Within rev-vdW-DF2, trigonal AlSbSe2Te [P3m1] (remark: without LO-TO splitting) is found to have a highest zone-center phonon frequency of 304 cm⁻¹. rhombohedral CrGaF6 [R-3] was studied in MACE-MPA-0 (machine-learned potential) (remark: without LO-TO splitting), where its highest zone-center phonon frequency equals 630 cm⁻¹.